moganite (SiO2)
functional: r²SCAN+D3(BJ)-ATM
static dielectric constant: 4.5
experimental value: SiO2 (amorphous): static permittivity = 3.9 (298 K)

triclinic Zn4SiGe3N8 [P1, #1]
functional: DFT (r2SCAN)
static dielectric constant: 9.8

trigonal SrSnWO6 [P312, #149]
functional: DFT (r2SCAN)
static dielectric constant: 15.3

2H-AgAlO2, +1% [0001] uniaxial strain
functional: PBEsol+D3(BJ)
static dielectric constant: 10.9

rhombohedral RbAgF6 [R-3m, #166], P = 1.5 GPa
functional: DFT-PBEsol
static dielectric constant: 4.8

Ca4AsSeSCl [I-4m2], +1% uniaxial strain along [100]
functional: r²SCAN+D3(BJ)-ATM
static dielectric constant: 11.8

tetragonal Rb2TeF4Br2 [I4/mmm, #139]
functional: DFT-PBEsol
static dielectric constant: 7.5

orthorhombic MgAgAsO4 [Cmcm, #63]
functional: DFT-PBEsol
static dielectric constant: 12.3

cubic Cs2SrOsO6 [Fm-3m, #225]
functional: r²SCAN+D3(BJ)
static dielectric constant: 13.3

rhombohedral ScCa2BiO6 [R3, #146]
functional: DFT (r2SCAN)
static dielectric constant: 16.3

Cd2Zn3S2Se3 [Imm2], +0.5% biaxial strain in the (001) plane
functional: DFT (r2SCAN)
static dielectric constant: 9.6

hexagonal InGaAlN3 [P63mc, #186]
functional: DFT-PBEsol
remark: doubtful
static dielectric constant: 11.1

Ag2Al2SeS3 [C2]
functional: DFT-PBEsol
static dielectric constant: 8.6

CsScTe2 [P63/mmc]
functional: DFT-PBEsol
remark: doubtful
static dielectric constant: 16.2

orthorhombic LiSb3O4I2 [Amm2, #38]
functional: DFT-PBEsol
static dielectric constant: 45.9

orthorhombic YTeF [Pnma, #62], lattice fixed to that of YSeF
functional: DFT-PBEsol
static dielectric constant: 14.6

brownmillerite Sr2In2O5 [Ima2, #46], -1% [001] uniaxial strain
functional: DFT-PBEsol
remark: doubtful
static dielectric constant: 13.8

tetragonal BeZn4S5 [I-4m2, #119], (001) biaxial strain, ε = -1.2%
functional: DFT-PBEsol
static dielectric constant: 8.7

Al3BN4 [P-43m], +1% biaxial strain in the (110) plane
functional: DFT-PBEsol
static dielectric constant: 10.2

Ag3TaSSe3 [R3m], -1.5% biaxial strain in the (0001) plane
functional: DFT-PBEsol
static dielectric constant: 6.0

orthorhombic Al3AsSb2 [Pmm2, #25]
functional: DFT-PBEsol
remark: doubtful
static dielectric constant: 13.1

10H-ZnS [P63mc], -0.75% biaxial strain in the (11-20) plane
functional: DFT-PBEsol
static dielectric constant: 8.9
experimental value: unstrained ZnS (sphalerite, F-43m): static permittivity = 8.3 (mineral)

AlIn3P4 [P-43m], -3% uniaxial strain along [111], other dimensions held
functional: DFT (r2SCAN)
static dielectric constant: 11.4

CsRb2BiF6 [R3], -0.5% biaxial strain in the (0001) plane
functional: DFT (r2SCAN)
static dielectric constant: 6.3